Computed values

crystal; symmetry; functional; result
Sc2Ir; Fd-3m; r2SCAN meta-GGA; "L* (CIELAB colour) 79; colour parameter a* -4; b* coordinate in CIELAB colour space 3; CIELAB chroma C* 4"
LiInSnO₄; Imma; r2SCAN shifted to the HSE06 gap; "refractive index n along [100] at λ = 589 nm 1.88; index of refraction for b-polarized light (589 nm) 1.86; refractive index along the c axis at 589 nm 1.87"
Ca₂ZrIr₄Ga₃; P4̄m2; r2SCAN meta-GGA; formation enthalpy -0.70 eV atom⁻¹
K₃AgMn₂Br₈; P3̄m1; r2SCAN+U+rVV10 shifted to the HSE06 gap; "energy at which direct absorption first reaches 1 per micrometre 4.29 eV; calculated absorption threshold measured from the band-gap energy 0.62 eV; energy at which direct absorption first reaches 10 per micrometre 5.00 eV; coefficient of direct absorption for 589 nm light 0.00 per μm; ideal solar conversion efficiency of a 0.5 micron thick PV cell without phonon-assisted absorption 0.0 %"
TiMo2Se4S2; P3m1; r2SCAN+rVV10; "imaginary part of the interband dielectric function at 3 eV 13; imaginary part of the interband dielectric function at 5 eV 12"
Sr₃Pd₂Au₃; Cmcm; r2SCAN meta-GGA; "EFG Vzz (Pd) 7.24 ×10²¹ V/m²; EFG asymmetry parameter η at the Pd site 0.47; Pd NQCC (absolute value) 116 MHz; maximum palladium nuclear quadrupole resonance (NQR) frequency 33.4 MHz"
Y6BiAs2P3; C2/m; r2SCAN meta-GGA; bulk modulus K 80 GPa
Zr₅GaSb₂; I4/mcm; r2SCAN meta-GGA; "5s-projected electron count per Sb site in the occupied bands 1.4; occupied Sb 5s band center relative to the Fermi level -10.25 eV; 5p-projected electron count per Sb site in the occupied bands 3.6; occupied Sb 5p band center relative to the Fermi level -3.65 eV"